Calculated properties

Cu4Ni15V in P4/mmm, #123 / r2SCAN meta-GGA / plasma frequency ωp 3.26 eV / rms electron group velocity at EF 2.37 ×10⁵ m/s / λ × ρ0 14.0 ×10⁻¹⁶ Ω m² / ωp,min 2.33 eV / ωp,max 3.63 eV / figure of merit ρλ along the optimal transport axis 11.9 ×10⁻¹⁶ Ω m²